Simulation summary

Compound, Theory, Energy from the start [eV]
"Si: the Si(001) surface with 1 Ge and 2 Si added, structure 6ba5b3", PBEsol, -0.90